When an O atom (bonded to 2 In and 2 Zn; 3.10 Å from the defect) at an O vacancy holding one H (charge -1; as H on metal; the missing O was bonded to 1 In, 1 Ga and 1 Zn; nearest metals Ga at 1.9 Å, Zn at 1.9 Å, In at 2.2 Å, In at 3.5 Å and Ga at 3.5 Å) in amorphous In-Ga-Zn oxide (In:Ga:Zn = 2:1:2) is calculated with HSE06 on r2SCAN geometries (remark: such values missed their lab check; a learned potential made the glass; it may ionize in a larger cell; metals trap two of the electrons, and in HSE06 such forms are almost never as stable as charge +1), the quadrupole coupling C_Q of ¹⁷O is 3.57 MHz.

When an O atom (bonded to 2 Ga and 1 Zn; 3.98 Å from the defect) at interstitial H (charge -1; as a hydroxyl; nearest metals Ga at 2.2 Å, Ga at 2.3 Å, Ga at 2.6 Å, Zn at 2.7 Å and Ga at 2.8 Å) in amorphous InGaZnO₄ cooled from the melt at 270 K/ps is calculated with HSE06 on r2SCAN geometries (remark: such values missed their lab check; a learned potential made the glass; metals trap two of the electrons, and in HSE06 such forms are almost never as stable as charge +1; includes a lasting rearrangement of the glass), the quadrupole coupling C_Q of ¹⁷O is 5.14 MHz.

When an O atom (bonded to 1 In and 2 Ga at 1.84 to 2.19 Å) in a-InGaZnO (In:Ga:Zn = 2:1:1) (defect-free, melt-quenched sample 6) is calculated with DFT-r2SCAN (remark: such values missed their lab check; a learned potential made the glass), the quadrupole coupling C_Q of ¹⁷O is 5.12 MHz and the field-gradient asymmetry η is 0.88.

When an O atom (bonded to 2 In and 1 Ga at 1.83 to 2.13 Å) (the higher in coupling of 2 such) in a-InGaZnO (In:Ga:Zn = 10:1:1) (defect-free, melt-quenched sample 1) is calculated with r2SCAN with semicore states (remark: such values missed their lab check; a learned potential made the glass), the quadrupole coupling C_Q of ¹⁷O is 4.66 MHz.

When an O atom (bonded to 3 In and 1 Zn; to 2 In and 1 Zn without the defect; 3.39 Å from the defect) at interstitial H (charge -1; as a hydroxyl; nearest metals Ga at 2.4 Å, Ga at 2.6 Å, Zn at 2.6 Å, In at 2.7 Å and In at 2.8 Å) in a-InGaZnO (In:Ga:Zn = 5:1:3) is calculated with HSE06 on r2SCAN geometries (remark: such values missed their lab check; a learned potential made the glass; it may ionize in a larger cell; metals trap two of the electrons, and in HSE06 such forms are almost never as stable as charge +1; includes a lasting rearrangement of the glass), the quadrupole coupling C_Q of ¹⁷O is -2.61 MHz.

We ran HSE06 on r2SCAN geometries on an O atom (bonded to 2 In and 1 Ga; 3.99 Å from the defect) at an O vacancy holding one H (charge -1; as H on metal; the missing O was bonded to 4 Ga; nearest metals Ga at 1.7 Å, Ga at 2.0 Å, Ga at 2.2 Å, Ga at 2.2 Å and Ga at 3.3 Å) in amorphous indium-gallium oxide (1:2 In:Ga) (remark: such values missed their lab check; a learned potential made the glass; it may ionize in a larger cell; metals trap two of the electrons, and in HSE06 such forms are almost never as stable as charge +1) and found that its quadrupole coupling C_Q of ¹⁷O is 6.54 MHz.

When an O atom (bonded to 1 In and 2 Ga; 2.96 Å from the defect) at an O vacancy holding two H (charge +2; as one H on metal and a hydroxyl; the missing O was bonded to 1 In and 2 Ga; nearest metals Ga at 1.6 Å, In at 2.1 Å, Ga at 2.7 Å, Ga at 3.0 Å and In at 3.2 Å) in amorphous In-Ga oxide (In:Ga = 1:1) is calculated with DFT-r2SCAN (remark: such values missed their lab check; a learned potential made the glass), the quadrupole coupling C_Q of ¹⁷O is 3.32 MHz and the field-gradient asymmetry η is 0.47.

We ran LAK on r2SCAN geometries on an O atom (bonded to 3 In and 1 Ga; 3.86 Å from the defect) at interstitial H (charge -1; as H on metal; nearest metals Zn at 1.8 Å, In at 1.9 Å, Ga at 2.9 Å, Zn at 3.1 Å and In at 3.1 Å) in a-InGaZnO (In:Ga:Zn = 3:2:1) (remark: such values missed their lab check; a learned potential made the glass; usually not the lowest form at this charge) and found that its quadrupole coupling C_Q of ¹⁷O is 2.69 MHz.

We ran DFT-r2SCAN on an O atom (bonded to 3 In and 1 Zn; 2.76 Å from the defect) at an O vacancy holding one H (charge +1; as H on metal; the missing O was bonded to 1 In and 3 Zn; nearest metals Zn at 1.7 Å, Zn at 1.9 Å, In at 2.2 Å, Zn at 2.5 Å and Ga at 3.6 Å) in amorphous In-Ga-Zn oxide (In:Ga:Zn = 1:1:4) (remark: such values missed their lab check; a learned potential made the glass) and found that its quadrupole coupling C_Q of ¹⁷O is -2.85 MHz and its field-gradient asymmetry η is 0.82.

When an O atom (bonded to 3 In and 1 Ga at 1.82 to 2.28 Å) in amorphous indium-gallium oxide (3:1 In:Ga) (defect-free, melt-quenched sample 2) is calculated with LAK on r2SCAN geometries (remark: such values missed their lab check; a learned potential made the glass), the quadrupole coupling C_Q of ¹⁷O is 2.56 MHz.

When an O atom (bonded to 4 In; 3.41 Å from the defect) at interstitial H (charge -1; as H on metal; nearest metals In at 1.9 Å, In at 2.1 Å, In at 3.6 Å, In at 3.7 Å and In at 3.8 Å) in amorphous indium-zinc oxide (2:1 In:Zn) is calculated with LAK on r2SCAN geometries (remark: such values missed their lab check; a learned potential made the glass; usually not the lowest form at this charge), the quadrupole coupling C_Q of ¹⁷O is 2.25 MHz.

When an O atom (bonded to 2 Ga and 1 Zn; 2.54 Å from the defect) at an O vacancy (charge 0; the missing O was bonded to 2 In, 1 Ga and 1 Zn; nearest metals In at 1.4 Å, Ga at 1.6 Å, In at 2.5 Å, Zn at 2.6 Å and Ga at 3.7 Å) in a-InGaZnO (In:Ga:Zn = 1:3:2) is calculated with HSE06 on r2SCAN geometries (remark: such values missed their lab check; a learned potential made the glass), the quadrupole coupling C_Q of ¹⁷O is 4.37 MHz.

We ran DFT-r2SCAN on an O atom (bonded to 1 In, 2 Ga and 1 Zn; 3.74 Å from the defect) at interstitial H (charge +1; as a hydroxyl; nearest metals Zn at 2.5 Å, Zn at 2.5 Å, Zn at 2.5 Å, Ga at 3.2 Å and Ga at 3.2 Å) in a-InGaZnO (In:Ga:Zn = 1:2:1) (remark: such values missed their lab check; a learned potential made the glass) and found that its quadrupole coupling C_Q of ¹⁷O is 1.25 MHz and its field-gradient asymmetry η is 0.51.

When an O atom (bonded to 4 In; 2.99 Å from the defect) at an O vacancy (charge +2; the missing O was bonded to 3 In; nearest metals In at 2.3 Å, In at 2.5 Å, In at 3.0 Å, In at 3.2 Å and In at 3.3 Å) in a-InGaZnO (In:Ga:Zn = 5:1:6) is calculated with DFT-r2SCAN (remark: such values missed their lab check; a learned potential made the glass; includes a lasting rearrangement of the glass), the quadrupole coupling C_Q of ¹⁷O is 2.10 MHz and the field-gradient asymmetry η is 0.18.

We ran DFT-r2SCAN on an O atom (bonded to 3 In at 2.07 to 2.17 Å) in am-In₂O₃ (defect-free, melt-quenched sample 1) (remark: such values missed their lab check; a learned potential made the glass) and found that its quadrupole coupling C_Q of ¹⁷O is 5.93 MHz and its field-gradient asymmetry η is 0.82.

We ran LAK on r2SCAN geometries on an O atom (bonded to 3 Ga and 1 Zn; 2.49 Å from the defect) at an O vacancy holding one H (charge -1; as H on metal; the missing O was bonded to 3 Ga; nearest metals Ga at 1.6 Å, Ga at 1.8 Å, Ga at 2.1 Å, Ga at 3.4 Å and Ga at 3.4 Å) in amorphous gallium-zinc oxide (5:1 Ga:Zn) (remark: such values missed their lab check; a learned potential made the glass; metals trap two of the electrons, and in HSE06 such forms are almost never as stable as charge +1) and found that its quadrupole coupling C_Q of ¹⁷O is 3.18 MHz.

When an O atom (bonded to 1 Ga and 2 Zn; 2.81 Å from the defect) at an O vacancy holding one H (charge -1; as H on metal; the missing O was bonded to 1 In, 1 Ga and 2 Zn; nearest metals Zn at 2.0 Å, Ga at 2.0 Å, In at 2.1 Å, Zn at 2.3 Å and Zn at 3.4 Å) in amorphous In-Ga-Zn oxide (In:Ga:Zn = 1:1:2) is calculated with DFT-r2SCAN (remark: such values missed their lab check; a learned potential made the glass; it may ionize in a larger cell; metals trap two of the electrons, and in HSE06 such forms are almost never as stable as charge +1), the quadrupole coupling C_Q of ¹⁷O is 4.78 MHz and the field-gradient asymmetry η is 0.53.

When an O atom (bonded to 1 In and 2 Zn; to 2 In and 2 Zn without the defect; 2.00 Å from the defect) at interstitial H (charge -1; as a hydroxyl; nearest metals In at 2.5 Å, Zn at 2.7 Å, In at 2.8 Å, In at 2.8 Å and In at 3.1 Å) in amorphous In-Ga-Zn oxide (In:Ga:Zn = 2:1:3) is calculated with LAK on r2SCAN geometries (remark: such values missed their lab check; a learned potential made the glass; it may ionize in a larger cell; metals trap two of the electrons, and in HSE06 such forms are almost never as stable as charge +1; includes a lasting rearrangement of the glass), the quadrupole coupling C_Q of ¹⁷O is 4.10 MHz.

We ran HSE06 on r2SCAN geometries on an O atom (bonded to 3 Ga; 3.70 Å from the defect) at an O vacancy (charge +2; the missing O was bonded to 3 Ga; nearest metals Ga at 2.2 Å, Ga at 2.4 Å, Ga at 2.7 Å, Ga at 3.4 Å and Ga at 3.5 Å) in am-Ga₂O₃ (remark: such values missed their lab check; a learned potential made the glass) and found that its quadrupole coupling C_Q of ¹⁷O is 6.93 MHz.

When an O atom (bonded to 4 Zn; 3.70 Å from the defect) (the higher in coupling of 2 such) at interstitial H (charge -1; as a hydroxyl; nearest metals Zn at 2.3 Å, Zn at 2.4 Å, Ga at 2.5 Å, Zn at 2.5 Å and Zn at 2.6 Å) in amorphous gallium-zinc oxide (1:5 Ga:Zn) is calculated with DFT-r2SCAN (remark: such values missed their lab check; a learned potential made the glass; it may ionize in a larger cell; metals trap two of the electrons, and in HSE06 such forms are almost never as stable as charge +1; includes a lasting rearrangement of the glass; the sign means little, as η is near 1), the quadrupole coupling C_Q of ¹⁷O is -1.20 MHz and the field-gradient asymmetry η is 0.96.

When an O atom (bonded to 4 In; 3.75 Å from the defect) at an O vacancy (charge 0; the missing O was bonded to 2 In and 1 Zn; nearest metals In at 2.0 Å, Zn at 2.1 Å, In at 2.6 Å, In at 2.7 Å and Ga at 3.4 Å) in amorphous In-Ga-Zn oxide (In:Ga:Zn = 3:1:1) is calculated with HSE06 on r2SCAN geometries (remark: such values missed their lab check; a learned potential made the glass; it may ionize in a larger cell), the quadrupole coupling C_Q of ¹⁷O is -2.79 MHz.

When an O atom (bonded to 1 In, 1 Ga and 1 Zn at 1.84 to 2.12 Å) in a-InGaZnO (In:Ga:Zn = 4:1:1) (defect-free, melt-quenched sample 2) is calculated with HSE06 on r2SCAN geometries (remark: such values missed their lab check; a learned potential made the glass), the quadrupole coupling C_Q of ¹⁷O is 5.77 MHz.